Computed values

1. CdIn₂Po₄ (I4̄): r²SCAN+rVV10 shortest In–Po bond length 2.90 Å, shortest Cd–Po bond length 2.92 Å